DFT results

With ωB97M-V//ωB97X-D3(BJ), we obtain for the gas-phase dissociative ionization e⁻ + ZnCl(dmae) → ZnCl⁺ + dmae + 2 e⁻ (dmae: 2-dimethylaminoethoxo) (remark: not checked against measurements) a thermochemical threshold energy at 0 K of 13.11 eV. Calculations on the gas-phase ion-pair formation e⁻ + Et2S2 → CH3CH2SS⁻ + C2H5⁺ + e⁻ (parent molecule: diethyl disulfide) with PBE0-D3(BJ)//ωB97X-D3(BJ) (remark: not checked against measurements) yield a thermochemical threshold energy at 0 K of 8.93 eV. With PBE0-D3(BJ)//ωB97X-D3(BJ), we obtain for dissociative electron attachment to gas-phase WOCl4(C2H4) yielding O⁻ and WCl4(C2H4) (remark: not checked against measurements; a ground state's spin is unsure) a thermochemical threshold energy at 0 K of 4.18 eV. Calculations on the gas-phase ion-pair formation e⁻ + MnMe(CO)3 → Mn(CO)3⁺ + CH3⁻ + e⁻ with B2GP-PLYP-D3(BJ)//ωB97X-D3(BJ) (remark: not checked against measurements; a ground state's spin is unsure) yield a thermochemical threshold energy at 0 K of 9.50 eV. With CCSD(T)//ωB97X-D3(BJ), we obtain for dissociative electron attachment to gas-phase SiH3O yielding O⁻ and SiH3 (parent molecule: siloxy radical) (remark: not checked against measurements) a thermochemical threshold energy at 0 K of 3.12 eV. With r²SCAN-D4//ωB97X-D3(BJ), we obtain for the RuHF⁺ + F + 2e⁻ channel in electron ionization of gaseous RuHF2 (remark: not checked against measurements) a thermochemical threshold energy at 0 K of 13.88 eV. With r²SCAN-D4//ωB97X-D3(BJ), we obtain for the gas-phase dissociative electron attachment e⁻ + Hguan → guan + H⁻ (parent molecule: N,N'-diisopropyl-N'',N''-dimethylguanidine, guan: the neutral radical of the N,N'-diisopropyl-2-dimethylamidoguanidinato ligand) (remark: not checked against measurements) a thermochemical threshold energy at 0 K of 3.21 eV. Calculations on dissociative electron attachment to gas-phase WF5(SH) yielding F⁻ and WF4(SH) with r²SCAN-D4//ωB97X-D3(BJ) (remark: not checked against measurements) yield a thermochemical threshold energy at 0 K of 1.23 eV. With ωB97M-V//ωB97X-D3(BJ), we obtain for the gas-phase dissociative ionization e⁻ + Al(NH2)3 → Al(NH2)2 + NH2⁺ + 2 e⁻ (remark: not checked against measurements) a thermochemical threshold energy at 0 K of 15.81 eV. Calculations on the gas-phase dissociative ionization e⁻ + Pd(allyl)H → Pd(allyl) + H⁺ + 2 e⁻ with r²SCAN-D4//ωB97X-D3(BJ) (remark: not checked against measurements) yield a thermochemical threshold energy at 0 K of 16.47 eV. With r²SCAN-D4//ωB97X-D3(BJ), we obtain for the gas-phase ion-pair formation e⁻ + W(CO)4(PH3) → W(CO)3(PH3)⁻ + CO⁺ + e⁻ (remark: not checked against measurements) a thermochemical threshold energy at 0 K of 14.31 eV. With B2GP-PLYP-D3(BJ)//ωB97X-D3(BJ), we obtain for the gas-phase dissociative ionization e⁻ + Co(allyl)(CO) → Co(allyl) + CO⁺ + 2 e⁻ (remark: not checked against measurements) a thermochemical threshold energy at 0 K of 16.12 eV.